Simulation summary

## CaBi2Cl2 in R-3m
r²SCAN+rVV10 results
formation energy per atom: -1.61 eV atom⁻¹

## CsGaH4 in F-43m, no. 216
r²SCAN results
formation energy per atom: -0.26 eV atom⁻¹

## GdTh2OsSb2 in P63/mmc, no. 194
r²SCAN+rVV10 results
formation energy per atom: -0.72 eV atom⁻¹

## KFeSi2O6 in P1
r²SCAN+U results
formation energy per atom: -2.59 eV atom⁻¹

## Cu2ScF7 in I4/mmm, no. 139
r²SCAN results
formation energy per atom: -2.63 eV atom⁻¹

## Sr2HgF6 in P-62m
r²SCAN results
formation energy per atom: -3.33 eV atom⁻¹

## MgF2 in I41/amd, no. 141
HSE06 results
formation energy per atom: -3.66 eV atom⁻¹
experiment: MgF2 (rutile, P42/mnm): formation enthalpy -1124 kJ/mol

## NaYS2 in R-3m, no. 166
r²SCANh results
formation energy per atom: -2.18 eV atom⁻¹

## La2Ag2O2Br5 in C2/m, no. 12
r²SCAN results
formation energy per atom: -1.95 eV atom⁻¹

## K2ThCl6 in P21/c, no. 14
r²SCAN+rVV10 results
formation energy per atom: -2.46 eV atom⁻¹

## YReB4 in Cmmm, no. 65
PBE results
formation energy per atom: -0.59 eV atom⁻¹

## LiCaAs in P63/mmc, no. 194
r²SCAN results
formation energy per atom: -1.21 eV atom⁻¹

## Li3CdNb2O4 in R-3m
r²SCAN results
formation energy per atom: -2.09 eV atom⁻¹

## Ba2BiF in P4/nmm, no. 129
r²SCAN+rVV10 results
formation energy per atom: -2.34 eV atom⁻¹

## BaMn2O4 in P21/m, no. 11
r²SCAN+U+rVV10 results
formation energy per atom: -2.38 eV atom⁻¹

## Ta2VW6As in P4/nmm, no. 129
r²SCAN results
formation energy per atom: -0.16 eV atom⁻¹

## CaLaMnH6 in F-43m, no. 216
PBE results
formation energy per atom: -0.52 eV atom⁻¹

## LiSrAlF6 in P-31c, no. 163
r²SCAN+rVV10 results
formation energy per atom: -3.90 eV atom⁻¹

## SrB2C6 in P6/mmm
LDA results
formation energy per atom: -0.18 eV atom⁻¹

## KZnSb2 in P4/nmm, no. 129
PBE results
formation energy per atom: -0.25 eV atom⁻¹

## CsAlGe3O8 in P42/m, no. 84
r²SCAN+rVV10 results
formation energy per atom: -2.19 eV atom⁻¹

## LiTaMoO6 in P21212
r²SCAN+rVV10 results
formation energy per atom: -2.59 eV atom⁻¹

## C3N in R-3m
r²SCAN results
formation energy per atom: 0.24 eV atom⁻¹

## NH4HPI3 in P-1
PBE+D3 results
formation energy per atom: -0.29 eV atom⁻¹